Within r2SCAN+U, Na₂Ce₂Br₇ [#44] is found to have a formation energy per atom of -2.01 eV per atom.

NaBaNbSe4 [P21/m] was studied in r2SCAN+rVV10, where its formation energy per atom equals -1.42 eV per atom.

Within DFT (r2SCAN), LaRuZn₄ [#65] is found to have a formation energy per atom of -0.21 eV per atom.

Within DFT (r2SCAN), TaFe5 [F-43m] is found to have a formation energy per atom of -0.04 eV per atom.

Au₈ZnGe₂ [#12] was studied in DFT (r2SCAN), where its formation energy per atom equals 0.03 eV per atom.

Within r2SCAN+U+rVV10, CsMgTiI6 [C2] is found to have a formation energy per atom of -1.18 eV per atom.

Within r2SCAN+rVV10, YSiBr [#164] is found to have a formation energy per atom of -1.38 eV per atom.

Within r2SCAN+rVV10, C₄H₆FKN₂O₆S [#2] is found to have a formation energy per atom of -0.95 eV per atom.